## silver–cadmium neutral-atom pair in isolation, lowest electronic state found, head-on collision, by centre-of-mass energy
scalar-relativistic ωB97M-V results
remark: not checked against measurements
closest-approach distance at 1000 eV: 0.709 Å
closest-approach distance at 3000 eV: 0.512 Å

## O vacancy close to the o-Hf0.5Zr0.5O2(100)/a-SiO2 heterointerface, 1.8 Å into the orthorhombic Hf0.5Zr0.5O2 from interface 1, total charge 0, reaction: the O vacancy + H2 → 2 H on its cations
r2SCAN + harmonic transition-state theory results
remark: one path at one site in one model; only H's modes are counted; no tunnelling; not checked against measurements
factor by which the forward reaction is faster with hydrogen than with deuterium at 125 °C: 2.4
factor by which the forward reaction is faster with hydrogen than with deuterium at 400 °C: 2.2
ratio of reverse rate constants for H and D, k_r(H)/k_r(D), at 125 °C: 1.3
ratio of reverse rate constants for H and D, k_r(H)/k_r(D), at 400 °C: 1.3